{"compound": "interstitial F at the (110) twin boundary in MnP-type NiSi", "system": "most stable interstitial site, one solute atom per 0.68 nm²", "method": "DFT-r2SCAN", "remark": "not checked against measurements", "ΔE_seg (bulk interstitial reference in NiSi, negative = segregation favored) [eV]": -0.74}